Calculated properties

Crystal	Space group	System	Method	Remark	Result
iridium	Fm-3m	W randomly substituted for Ir, concentration of 2.9 per 100 host sites, no thermal vibrations, isotropic average	PBEsol + Kubo-Greenwood	spin-orbit coupling, which is left out, would probably raise it	residual resistivity ρ0 5.9 uOhm cm; residual resistivity per unit defect concentration 2.0 μΩ cm per % of sites
Ru2Al3	I4/mmm	randomly distributed C interstitials, concentration of 6.0 per 100 host sites, no thermal vibrations, isotropic average	r²SCAN + Kubo-Greenwood on PBEsol geometries	not checked against measurements	residual resistivity ρ0 187 uOhm cm; residual resistivity per unit defect concentration 31 μΩ cm per % of sites
dicobalt silicide	Pnma	randomly distributed Si vacancies, defect site fraction 12.0/100 overall, 36% on Si sites, FM initial guess, static ions, mean over x, y and z, σ = σ_↑ + σ_↓	r²SCAN + Kubo-Greenwood on PBEsol geometries	may be somewhat high, as the method gives the perfect crystal a resistivity too; spin mixing could raise it; unreliable and perhaps mostly an artifact, as the method gives even the perfect crystal a sizable resistivity; the host has few or slow carriers, so it may be off severalfold; any ferromagnetism of this host is weak, and may not be real; the lattice partly rebuilt itself on relaxing; a cell changed shape, which a film might not allow; not fully relaxed; this functional tends to overestimate metals' moments	residual resistivity ρ0 117 uOhm cm; residual resistivity per unit defect concentration 9.8 μΩ cm per % of sites
cobalt disilicide	Fm-3m	Ag randomly substituted for Co, concentration 17% on the cobalt sublattice, 5.8 per 100 sites overall, frozen ions, orientationally averaged	PBEsol + Kubo-Greenwood	-	residual resistivity ρ0 14.1 uOhm cm; residual resistivity per unit defect concentration 2.4 μΩ cm per % of sites
titanium disilicide	Fddd	Zn randomly substituted for Si, concentration 4% on the silicon sublattice, 2.9 per 100 sites overall, frozen ions, orientationally averaged	PBEsol + Kubo-Greenwood	-	residual resistivity ρ0 19.9 uOhm cm; residual resistivity per unit defect concentration 7.0 μΩ cm per % of sites
amorphous Ru54Ta36C10 (a-Ru54Ta36C10)	-	melt-quenched, static structure	LDA + Kubo-Greenwood on PBEsol geometries	the same calculation in r2SCAN missed its lab check on glasses; a learned potential made the glass	residual resistivity 139 uOhm cm
aluminum	Fm-3m	Sb randomly substituted for Al, concentration of 12.0 per 100 host sites, no thermal vibrations, isotropic average	PBEsol + Kubo-Greenwood	a cell changed shape, which a film might not allow	residual resistivity ρ0 10.2 uOhm cm; residual resistivity per unit defect concentration 0.85 μΩ cm per % of sites
ruthenium	P63/mmc	Sn randomly substituted for Ru, concentration of 3.1 per 100 host sites, no thermal vibrations, isotropic average	LDA + Kubo-Greenwood on PBEsol geometries	-	residual resistivity ρ0 24.1 uOhm cm; residual resistivity per unit defect concentration 7.7 μΩ cm per % of sites
Mo	Im-3m	randomly placed Ru atoms on Mo sites, 3.0 per 100 lattice sites, atoms at rest, averaged over directions	LDA + Kubo-Greenwood on PBEsol geometries	-	residual resistivity ρ0 7.4 uOhm cm; residual resistivity per unit defect concentration 2.5 μΩ cm per % of sites
tantalum	Im-3m	I randomly substituted for Ta, concentration of 3.0 per 100 host sites, no thermal vibrations, isotropic average	PBEsol + Kubo-Greenwood	-	residual resistivity ρ0 21.0 uOhm cm; residual resistivity per unit defect concentration 7.0 μΩ cm per % of sites
zirconium nitride	Fm-3m	Ta randomly substituted for Zr, concentration 24% on the zirconium sublattice, 12.0 per 100 sites overall, frozen ions, orientationally averaged	PBEsol + Kubo-Greenwood	spin-orbit coupling, which is left out, could raise it	residual resistivity ρ0 7.1 uOhm cm; residual resistivity per unit defect concentration 0.59 μΩ cm per % of sites
CuAl2	I4/mcm	randomly placed Mg atoms on Al sites, 11.9 per 100 lattice sites, or 18% of the Al sites, atoms at rest, averaged over directions	PBEsol + Kubo-Greenwood	-	residual resistivity ρ0 19.8 uOhm cm; residual resistivity per unit defect concentration 1.7 μΩ cm per % of sites
rhodium	Fm-3m	Mg randomly substituted for Rh, concentration of 12.0 per 100 host sites, no thermal vibrations, isotropic average	r²SCAN + Kubo-Greenwood on PBEsol geometries	-	residual resistivity ρ0 41.0 uOhm cm; residual resistivity per unit defect concentration 3.4 μΩ cm per % of sites
Cu	Fm-3m	randomly placed Pd atoms on Cu sites, 25.0 per 100 lattice sites, atoms at rest, averaged over directions	r²SCAN + Kubo-Greenwood on PBEsol geometries	-	residual resistivity ρ0 12.4 uOhm cm; residual resistivity per unit defect concentration 0.50 μΩ cm per % of sites
titanium nitride	Fm-3m	Mo randomly substituted for Ti, concentration 24% on the titanium sublattice, 12.0 per 100 sites overall, frozen ions, orientationally averaged	PBEsol + Kubo-Greenwood	-	residual resistivity ρ0 104 uOhm cm; residual resistivity per unit defect concentration 8.7 μΩ cm per % of sites
amorphous Ni36Al24C40 (a-Ni36Al24C40)	-	melt-quenched, static structure	PBEsol + Kubo-Greenwood	the same calculation in r2SCAN missed its lab check on glasses; some light atoms bonded to each other; not fully relaxed; a learned potential made the glass	residual resistivity 282 uOhm cm
Ni2Al3	P-3m1	randomly distributed O interstitials, 6.0 per 100 lattice sites, begun near sites of Ni, with those atoms pushed between the sites instead, atoms at rest, averaged over directions	r²SCAN + Kubo-Greenwood on PBEsol geometries	not checked against measurements; not fully relaxed	residual resistivity ρ0 112 uOhm cm; residual resistivity per unit defect concentration 19 μΩ cm per % of sites
nickel monoaluminide	Pm-3m	B randomly substituted for Al, concentration 6% on the aluminum sublattice, 2.8 per 100 sites overall, frozen ions, orientationally averaged	LDA + Kubo-Greenwood on PBEsol geometries	many defects may have changed form on relaxing	residual resistivity ρ0 14.1 uOhm cm; residual resistivity per unit defect concentration 5.0 μΩ cm per % of sites